Formula & Symmetry & Method & Remark & Maximum on-site magnetic moment [Bohr magnetons] & Saturation magnetization [T] & Magnitude of the spin polarisation of the Fermi-level density of states [%] & Energy change from FM to the most stable non-FM ordering [meV per magnetic atom] \\
\hline
Sn$_2$CrO$_6$ & P2$_1$/c & r2SCAN+U+rVV10 & the magnetic order is undecided & 1.95 & 0.23 & 100 & 0.0 \\